Zr2NiCu [Pm]
functional: r2SCAN
states at the Fermi level per eV per atom of its element (Zr 4d): 1.09
states at the Fermi level per eV per atom of its element (Ni 3d): 0.46
states at the Fermi level per eV per atom of its element (Cu 3d): 0.15

CrS2 [P-3m1]
functional: r²SCAN+rVV10
states at the Fermi level per eV per atom of its element (Cr 3d): 0.63
states at the Fermi level per eV per atom of its element (S 3p): 0.44

Ag6BiBr12 [R-3]
functional: r²SCAN+rVV10
states at the Fermi level per eV per atom of its element (Ag 4d): 0.72
states at the Fermi level per eV per atom of its element (Bi 6s): 0.028
states at the Fermi level per eV per atom of its element (Bi 6p): 0.014
states at the Fermi level per eV per atom of its element (Br 4p): 0.77

CuAuZn3 [P21/m]
functional: r2SCAN
states at the Fermi level per eV per atom of its element (Cu 3d): 0.060
states at the Fermi level per eV per atom of its element (Au 5d): 0.048
states at the Fermi level per eV per atom of its element (Zn 3d): 0.005

U2Co2Sn [P4/mbm]
functional: r2SCAN
states at the Fermi level per eV per atom of its element (U 6d): 0.47
states at the Fermi level per eV per atom of its element (U 5f): 1.33
states at the Fermi level per eV per atom of its element (Co 3d): 0.45
states at the Fermi level per eV per atom of its element (Sn 5s): 0.017
states at the Fermi level per eV per atom of its element (Sn 5p): 0.22

AuSn4Sb2 [C2/m]
functional: r²SCAN+rVV10
states at the Fermi level per eV per atom of its element (Au 5d): 0.092
states at the Fermi level per eV per atom of its element (Sn 5s): 0.068
states at the Fermi level per eV per atom of its element (Sn 5p): 0.36
states at the Fermi level per eV per atom of its element (Sb 5s): 0.039
states at the Fermi level per eV per atom of its element (Sb 5p): 0.18

Bi5La2Sn [Cmmm]
functional: r²SCAN+rVV10
states at the Fermi level per eV per atom of its element (La 5d): 0.41
states at the Fermi level per eV per atom of its element (La 4f): 0.18
states at the Fermi level per eV per atom of its element (Sn 5s): 0.082
states at the Fermi level per eV per atom of its element (Sn 5p): 0.46
states at the Fermi level per eV per atom of its element (Bi 6s): 0.037
states at the Fermi level per eV per atom of its element (Bi 6p): 0.46

HfNi11P [C2/m]
functional: r2SCAN
states at the Fermi level per eV per atom of its element (Hf 5d): 0.35
states at the Fermi level per eV per atom of its element (Ni 3d): 1.06
states at the Fermi level per eV per atom of its element (P 3p): 0.27

La3Pd2Sn7 [Cmmm]
functional: r2SCAN
states at the Fermi level per eV per atom of its element (La 5d): 0.45
states at the Fermi level per eV per atom of its element (La 4f): 0.089
states at the Fermi level per eV per atom of its element (Pd 4d): 0.15
states at the Fermi level per eV per atom of its element (Sn 5s): 0.047
states at the Fermi level per eV per atom of its element (Sn 5p): 0.23

AlPd4Sc3 [I4/mmm]
functional: r2SCAN
states at the Fermi level per eV per atom of its element (Sc 3d): 0.62
states at the Fermi level per eV per atom of its element (Pd 4d): 0.19
states at the Fermi level per eV per atom of its element (Al 3p): 0.51

BaPtBi2 [Cmcm]
functional: r²SCAN+rVV10
states at the Fermi level per eV per atom of its element (Ba 5d): 0.25
states at the Fermi level per eV per atom of its element (Pt 5d): 0.23
states at the Fermi level per eV per atom of its element (Bi 6s): 0.032
states at the Fermi level per eV per atom of its element (Bi 6p): 0.36

Sr2MgRh2 [Immm]
functional: r2SCAN
states at the Fermi level per eV per atom of its element (Sr 4d): 0.28
states at the Fermi level per eV per atom of its element (Rh 4d): 0.41

AlGaN2V4 [P-6m2]
functional: r2SCAN
states at the Fermi level per eV per atom of its element (V 3d): 1.01
states at the Fermi level per eV per atom of its element (Ga 4s): 0.012
states at the Fermi level per eV per atom of its element (Ga 4p): 0.10
states at the Fermi level per eV per atom of its element (Al 3p): 0.073
states at the Fermi level per eV per atom of its element (N 2p): 0.086

Eu3Ga5 [Cmcm]
functional: r2SCAN
states at the Fermi level per eV per atom of its element (Eu 5d): 0.30
states at the Fermi level per eV per atom of its element (Eu 4f): 0.72
states at the Fermi level per eV per atom of its element (Ga 4s): 0.020
states at the Fermi level per eV per atom of its element (Ga 4p): 0.21

Sr2Ni3Zn2 [C2/m]
functional: r2SCAN
states at the Fermi level per eV per atom of its element (Sr 4d): 0.32
states at the Fermi level per eV per atom of its element (Ni 3d): 0.70
states at the Fermi level per eV per atom of its element (Zn 3d): 0.009

AsDyS [Pnma]
functional: r2SCAN
states at the Fermi level per eV per atom of its element (Dy 5d): 0.002
states at the Fermi level per eV per atom of its element (As 4s): 0.002
states at the Fermi level per eV per atom of its element (As 4p): 0.012
states at the Fermi level per eV per atom of its element (S 3p): 0.001